Calculated properties

## 4H-polytype SiC(000-1) otherwise covered by H, reaction Cl* + H* → HCl(g) (recombinative desorption) at two neighbouring top atoms (C-Cl and C-H), 0.98 nm² surface cell
rev-vdW-DF2//r2SCAN+rVV10 results
remark: r2SCAN+rVV10 missed its lab check on barriers; the saddle may be that of another motion
overall barrier height, largest energy difference between any state and a later, higher one, counting desorption: 3.61 eV

## alpha-quartz silicon dioxide [P3_221, No. 154], carbon at an interstitial site (C_{i}), net magnetization 0 μB (q = +2), 1 μB (q = +1)
r2SCAN meta-GGA results
remark: the same atoms are lower as another defect; one charge is never the lowest (negative U)
ΔQ (+2/+1): 8.60 amu^½ Å
max. atomic displacement, +2/+1: 1.13 Å

## polar orthorhombic HfO2 (space group 29) with cation-site Pb at 9.38% and compensating O vacancies on 4.69% of the O sublattice, fully relaxed, single Hf29Pb3O61 SQS
HSE06 hybrid DFT results
remark: not checked against measurements
mean optical dielectric constant: 4.55

## V_O with added N near the a-HfO2/a-InGaZn4O7 interface, at a depth of 0.2 Å in amorphous HfO2 from interface 1
TASK results
remark: one site in one model; includes a wider rearrangement of the stack; the same calculation in HSE06 missed its lab check
(+2/-1) charge transition level above the a-InGaZn4O7 VBM: 1.08 eV

## hafnon (hafnium orthosilicate), hafnium-site antimony (Sb_{Hf}), charge -1, atom: Si with 4 O at 1.61 to 1.63 Å, 3.0 Å from the defect
PBEsol ΔSCF on r2SCAN geometries results
remark: such values missed their lab check; the frozen core may make Si's shifts 10 to 20% too large
Si 2p core-level shift (CLS) referenced to the ideal bulk crystal: -0.48 eV

## cubic GaAs (gallium(III) arsenide) [F-43m, No. 216], recoil event initiated on the arsenic sublattice, primary knock-on atom with 4 bonds to Ga, initial kinetic energy 24.8 eV, directed along [-0.08 -1 -0.75], 33° from head-on with a bonded neighbor, aimed 0.6 Å wide of the As atom 4.0 Å ahead, one 144-atom simulation at 0 K
r2SCAN molecular dynamics results
t(E_pot,max): 157.7 fs
displacement of the primary knock-on atom from its lattice site at maximum potential energy: 4.63 Å
d_min(As–As) reached in the cell: 2.01 Å
minimum As–Ga distance reached in the cell: 1.75 Å
d_min(Ga–Ga) reached in the cell: 2.30 Å

## gas-phase dissociative electron attachment e⁻ + NHSiMe3 → (CH3)2SiNH⁻ + CH3, parent molecule: trimethylsilylaminyl radical
CCSD(T)//ωB97X-D3(BJ) results
remark: not checked against measurements
0 K thermochemical threshold energy: 1.65 eV

## gaseous MoH2Cl4, name: tetrachlorodihydridomolybdenum
binary-encounter-Bethe (BEB) theory on Hartree-Fock orbitals with an ωB97M-V threshold results
remark: not checked against measurements; Hartree-Fock's electronic state may differ from DFT's
total electron ionization cross section at 12 eV: 0.197 Å²
total electron ionization cross section at 15 eV: 1.66 Å²
total electron ionization cross section at 20 eV: 5.78 Å²
total electron ionization cross section at 30 eV: 11.4 Å²
total electron ionization cross section at 50 eV: 15.9 Å²
total electron ionization cross section at 70 eV: 16.8 Å²

## gas-phase NH3 activation by Ru(CO)4 through oxidative addition to yield RuH(NH2)(CO)4
transition-state theory with Eckart tunneling on r2SCAN-D4//ωB97X-D3(BJ) results
remark: the same calculation in ωB97M-V missed its lab check on rates; may be far slower at low pressure
log10 of the high-pressure-limit rate constant (cm³ molecule⁻¹ s⁻¹) at 100 °C: -23.4
log10 of the high-pressure-limit rate constant (cm³ molecule⁻¹ s⁻¹) at 200 °C: -21.4
log10 of the high-pressure-limit rate constant (cm³ molecule⁻¹ s⁻¹) at 300 °C: -19.9
log10 of the high-pressure-limit rate constant (cm³ molecule⁻¹ s⁻¹) at 400 °C: -18.9

## H3O⁺-promoted hydrolysis of the Si–N bond of the Si3N4 model cluster Si(NHSiH3)(NH2)2-NH2 in water, 3 additional explicit H₂O, etchant at 1 mol L⁻¹, associative reaction path
r2SCAN-D4/SMD//B3LYP-D4 results
remark: this method missed its lab check
ΔGPC relative to isolated reactants (T = 25 °C): -124.8 kJ mol⁻¹

## amorphous Ga-Zn oxide (Ga:Zn = 2:1), O atom (bonded to 2 Ga and 2 Zn; 3.98 Å from the defect) at an O vacancy (charge 0; the missing O was bonded to 3 Ga; nearest metals Ga at 1.4 Å, Ga at 1.6 Å, Ga at 2.3 Å, Zn at 3.2 Å and Ga at 3.3 Å)
r2SCAN meta-GGA results
remark: such values missed their lab check; a learned potential made the glass
oxygen-17 quadrupolar coupling C_Q: 2.52 MHz
asymmetry parameter of the nuclear quadrupole interaction: 0.85

## Pbcn-phase Hf0.5Zr0.5O2, fully relaxed, single Hf16Zr16O64 SQS
r2SCAN+rVV10 results
mean atomic charge of Hf from Bader analysis: 2.74 e
mean atomic charge of Zr from Bader analysis: 2.71 e
mean atomic charge of O from Bader analysis: -1.36 e

## V_O with added N near the a-Al2O3/a-InGaZnO4 interface, at a depth of 2.4 Å in amorphous InGaZnO4 from interface 1
HSE06 hybrid DFT results
remark: one site in one model
total spin magnetization in charge state +1: 0.00 μ_B
minimum bond length at the N atom (N–O bond), charge state +1: 1.467 Å
intrinsic atomic orbital (IAO) partial charge of N in charge state +1: -0.66 e

## the reaction CH3CH* → CH2CH* + H* on Ru/Si-terminated CsCl-type RuSi(110)
RPBE//rev-vdW-DF2 results
remark: not checked against measurements
reaction energy for separately adsorbed reactants and products: 0.02 eV

## Al-substituted wurtzite Ga0.75Sc0.25N (25% cation-site substitution), fully relaxed, single Ga24Sc12Al12N48 SQS
DFT (PBEsol) results
remark: not checked against measurements
squared thickness-mode coupling factor k_t²: 9.7 %

## a-InGaZnO4 obtained at a quenching rate of 3 K ps⁻¹, O atom (bonded to 3 In and 1 Ga; 3.22 Å from the defect) at interstitial H (charge +1; as a hydroxyl; nearest metals Zn at 2.4 Å, Zn at 2.5 Å, In at 2.6 Å, In at 2.8 Å and Ga at 3.3 Å)
LAK on r2SCAN geometries results
remark: such values missed their lab check; a learned potential made the glass
oxygen-17 quadrupolar coupling C_Q: 1.99 MHz

## gas-phase reaction Ga(iPr)3 + H2O → Ga(iPr)2(OH) + C3H8
CCSD(T)//PBE0-D3(BJ) results
remark: not checked against measurements; the barrier from the reactants' complex may be much higher
apparent enthalpy barrier of the single step at 298 K, relative to infinitely separated reactants: 41.5 kJ mol⁻¹

## reaction Ta(N(CH3)2)2(NH2)* → Ta(N(CH3)2)2(NH)* + H* on N-terminated ε-TaN(10-11)
RPBE//rev-vdW-DF2 results
activation energy (Ea) relative to the adsorbed reactant state: 1.03 eV

## baddeleyite-type hafnia, silicon-vacancy pair (Si_{Hf}–V_{O}), charge -1, spin 1/2, on the O site with 3 Hf at a mean 2.08 Å, about C1 symmetry, nucleus: O with 3 Hf at 2.04 to 2.14 Å, 2.88 Å from the atom with the most spin
PBEsol on HSE06 geometries results
isotropic hyperfine parameter a for ¹⁷O: -14.0 MHz
¹⁷O dipolar hyperfine coupling T (A∥ = a_iso + 2T): -1.30 MHz
quadrupolar coupling constant χ of oxygen-17: -0.93 MHz
integrated spin magnetization in the atom's Voronoi volume: 0.022 electrons

## reaction OsOF(g) → OsF(g) + O(g)
PBE0-D3(BJ)//ωB97X-D3(BJ) results
remark: not checked against measurements; includes a large, rough spin-orbit shift
ΔE_diss(0 K): 5.85 eV

## H transfer from adsorbed SiHI2 to the Ni/Si-terminated NiSi(010) surface (unit cell with b < a < c) to give SiI2* and H*
harmonic transition-state theory on RPBE//rev-vdW-DF2 results
remark: a bond is so stretched that an adsorbate may be little more than its pieces; the barrier may be far too high, as the path may not begin at the reactant's lowest pose
base-10 logarithm of the forward reaction rate constant in s⁻¹ at 200 °C: 11.3
base-10 logarithm of the forward reaction rate constant in s⁻¹ at 300 °C: 11.6
base-10 logarithm of the forward reaction rate constant in s⁻¹ at 400 °C: 11.9

## bare Mo(110) versus amorphous SiO2 with 4.1 OH per nm², initial uptake of MoOCl4 after the inhibitor ethanol (100 Pa; a full layer wherever it stays), precursor at 10 Pa
transition-state theory on r2SCAN+rVV10 (no better than guessing on published processes) results
remark: this method missed its lab check on sticking probabilities; first steps on ideal surfaces, not a film's selectivity; one patch of a glass that a learned potential made; the slab has a lower form; this approach missed its lab check on selectivity; uptake on Mo(110) is rough
log10 of the ratio of the uptake rate on Mo(110) to that on SiO2 at 250 °C: 1.2

## GaN [F-43m], slip by 1/2[110] on (001), between atomic planes 1.12 Å apart
r2SCAN meta-GGA results
remark: not checked against measurements
γus (normal and lateral relaxation): 4889 mJ/m²
position of the unstable stacking fault as a fraction of the slip vector (normal and lateral relaxation): 0.5

## β-Si3N4(0001) with 6.0 NH2 and 6.0 NH per nm², reaction N-H* + N-SiH3* → (N)2SiH2* + H2 (later ligand exchange; following N-H* + SiH3(NiPr2) → N-SiH3* + HNiPr2; the grafted Si is bonded to one NH of the surface), 1.50 nm² cell
RPBE//r2SCAN+rVV10 results
remark: not checked against measurements
energy change of reaction, final state = separated products: 0.23 eV
reaction energy to the adsorbed products, before desorption: 0.26 eV
desorption energy E_des (gaseous product): -0.02 eV

## In-Ga-Zn oxide (amorphous, 5:1:6 metal atomic ratio), H atom (neighbours Ga at 1.78 Å (which has 4 O); nearest O at 1.94 and 2.50 Å) at interstitial H (charge 0; as H on metal; nearest metals Ga at 1.8 Å, Zn at 2.6 Å, Zn at 2.7 Å, Ga at 2.7 Å and In at 3.1 Å)
HSE06 on r2SCAN geometries results
remark: a learned potential made the glass; this form is never the stable one in HSE06
one-third of the trace of the ¹H hyperfine tensor: 890 MHz
¹H hyperfine interaction along the principal axis of weakest coupling: 883 MHz
¹H hyperfine interaction along the principal axis of second-strongest coupling: 890 MHz
largest-magnitude principal value of the ¹H hyperfine tensor: 898 MHz

## gas-phase dissociative electron attachment e⁻ + RuMeF3 → RuMeF2 + F⁻
CCSD(T)//ωB97X-D3(BJ) results
remark: not checked against measurements; a ground state's spin is unsure
0 K thermochemical threshold energy: -0.13 eV

## NH3* adlayer on HfSi(210) (Si termination, b < c < a), surface cell area 1.07 nm²
rev-vdW-DF2 results
eΦ at an adsorbate coverage of 3.7 per nm²: 2.16 eV
q_Bader per adsorbate (average, 3.7 nm⁻²): -0.02 e
eΦ at an adsorbate coverage of 4.7 per nm²: 2.10 eV
q_Bader per adsorbate (average, 4.7 nm⁻²): -0.05 e
eΦ at an adsorbate coverage of 5.6 per nm²: 2.10 eV
q_Bader per adsorbate (average, 5.6 nm⁻²): -0.07 e

## Mo vacancy in a stack of amorphous Al2O3 between Mo(110) electrodes with 6.2 more O per nm², at interface 1, in the electrode monolayer next to the oxide, with 6 Mo–defect and 3 O–defect bonds, 8.9×10¹³ cm⁻²
r2SCAN meta-GGA results
remark: one site in one model; only its sign was checked against measurements
ΔSBH for electrons (positive = increase in effective work function): 0.22 eV

## CHOH adsorbed on Pt(111)
RPBE//rev-vdW-DF2 results
remark: the same calculation in rev-vdW-DF2 missed its lab check
formation energy relative to CH4(g), H2O(g) and H2(g): 1.70 eV

## rutile germania [P4_2/mnm, No. 136], nitrogen-vacancy pair (N_{O}–V_{O}), q = +1
r2SCAN meta-GGA results
avg. Bader charge (3 O sites, 3.7 Å from defect center): -1.29 e
net atomic charge from Bader analysis for one O atom 5.1 Å from the center of the defect: -1.31 e

## RuCl(CO)3⁺ + Cl + 2e⁻ channel in electron ionization of gaseous RuCl2(CO)3
B2GP-PLYP-D3(BJ)//ωB97X-D3(BJ) results
remark: not checked against measurements
0 K thermochemical threshold energy: 11.06 eV

## gaseous SeI3, name: selenium triiodide
ωB97X-D3(BJ) results
minimum center–ligand bond length r(Se–I): 2.473 Å
longest center-to-ligand Se–I distance: 2.629 Å
minimum bond angle θ(I–Se–I): 99 °
widest I–Se–I angle: 138 °